Computed values

DD-PBE0 on r2SCAN geometries predicts that the Mo interstitial defect in hydrogenated amorphous silicon nitride with excess Si (SiN:H, 13 at.% H) (charge +1, mean over cells) (remark: not checked against measurements; the glass is a bond-switching model; an electronic state is unsure) has a ΔE‡ for 10 Å migration from the lowest-energy site of 3.14 eV.
HSE06 on r2SCAN geometries predicts that an extra Tl atom in amorphous Si3N4 (charge +1, mean over cells) (remark: not checked against measurements; a learned potential made the glass; the guest binds to a flaw of the glass in some cells; a lower path may be missing) has a ΔE‡ for 10 Å migration from the lowest-energy site of 6.15 eV.
HSE06 on r2SCAN geometries predicts that an excess Zn atom in non-crystalline CaMgSi2O6 (charge +2, mean over cells) (remark: not checked against measurements; a learned potential made the glass) has a ΔE‡ for 10 Å migration from the lowest-energy site of 1.99 eV.
PBEsol on r2SCAN geometries predicts that an excess Cu atom in non-crystalline InGaZnO4 (charge +2, mean over cells) (remark: not checked against measurements; a learned potential made the glass; a saddle is unconfirmed) has a ΔE‡ for 10 Å migration from the lowest-energy site of 1.98 eV.
PBEsol on r2SCAN geometries predicts that an excess Cu atom in non-crystalline Ge2As3Se5 (charge 0, mean over cells) (remark: not checked against measurements; a learned potential made the glass; charge or spin leaves the guest in some cells; the guest binds to a flaw of the glass in some cells) has a ΔE‡ for 10 Å migration from the lowest-energy site of 0.93 eV.
PBEsol on r2SCAN geometries gives an extra Ni atom in hydrogenated amorphous silicon nitride (SiN:H) with 20% H (charge 0, mean over cells) (remark: not checked against measurements; the glass is a bond-switching model) a ΔE‡ for 10 Å migration from the lowest-energy site of 2.12 eV.
DD-PBE0 on r2SCAN geometries gives an added Li atom in a-SiCN:H (H content 39 at.%) (charge +1, mean over cells) (remark: not checked against measurements; the glass is a bond-switching model) a ΔE‡ for 10 Å migration from the lowest-energy site of 1.16 eV.
r2SCAN meta-GGA gives Na interstitial in amorphous SiBCN with an H content of 8% (charge +1, mean over cells) (remark: not checked against measurements; the glass is a bond-switching model; the guest binds to a flaw of the glass in some cells) a ΔE‡ for 10 Å migration from the lowest-energy site of 0.99 eV.
HSE06 on r2SCAN geometries gives an excess Na atom in non-crystalline Si4O5N2 (charge +1, mean over cells) (remark: not checked against measurements; a learned potential made the glass) a ΔE‡ for 10 Å migration from the lowest-energy site of 0.90 eV.
PBEsol on r2SCAN geometries predicts that an extra Cu atom in amorphous SrTiO3 (charge +1, mean over cells) (remark: not checked against measurements; a learned potential made the glass) has a ΔE‡ for 10 Å migration from the lowest-energy site of 1.38 eV.
HSE06 on r2SCAN geometries predicts that an extra La atom in amorphous sp²-bonded BN (charge +1, mean over cells) (remark: not checked against measurements; the glass is a bond-switching model; charge or spin leaves the guest in some cells; a lower path may be missing) has a ΔE‡ for 10 Å migration from the lowest-energy site of 4.08 eV.
HSE06 on r2SCAN geometries gives an extra Li atom in H-free amorphous silicon oxycarbide with 9% C (charge +1, mean over cells) (remark: not checked against measurements; the glass is a bond-switching model) a ΔE‡ for 10 Å migration from the lowest-energy site of 0.80 eV.
r2SCAN meta-GGA gives a single K impurity atom in amorphous BN with sp² bonding (charge +1, mean over cells) (remark: not checked against measurements; the glass is a bond-switching model; the guest binds to a flaw of the glass in some cells; may be too low, as a lower state was found; a saddle is unconfirmed; a lower path may be missing) a ΔE‡ for 10 Å migration from the lowest-energy site of 3.47 eV.
r2SCAN+rVV10 on r2SCAN geometries gives an interstitial K in PSG, P/Si = 0.125 (charge +1, mean over cells) (remark: not checked against measurements; the glass is a bond-switching model) a ΔE‡ for 10 Å migration from the lowest-energy site of 1.02 eV.
r2SCAN+rVV10 on r2SCAN geometries gives Cd interstitial in carbon-doped oxide (SiCOH) with CH3:Si = 2:3 (charge 0, mean over cells) (remark: not checked against measurements; the glass is a bond-switching model) a ΔE‡ for 10 Å migration from the lowest-energy site of 0.53 eV.
r2SCAN meta-GGA predicts that an excess Ru atom in non-crystalline Zn2SiO4 (charge +2, mean over cells) (remark: not checked against measurements; a learned potential made the glass; a lower path may be missing) has a ΔE‡ for 10 Å migration from the lowest-energy site of 3.18 eV.